We ran r2SCAN on Zr substituting for W in W2MoSi6 (Fmmm) (1 in 6) and found that its ΔE_sub is 0.6 eV.

We ran PBE on N substituting for O (site 3 of 3) in Mg4ZnO5 (R-3m) (1 in 20) and found that its ΔE_sub is 5.1 eV.

We ran SevenNet-0 (machine-learned potential) on Se substituting for P (SeP) in B4NP3 (P-43m) (1 in 12) and found that its ΔE_sub is 1.2 eV.

We ran PBEsol on P substituting for Te (site 1 of 6) in a sheet of BiSb3Te6 (1 in 12) (remark: doubtful: it includes the strain energy of another functional's geometry) and found that its ΔE_sub is 1.2 eV.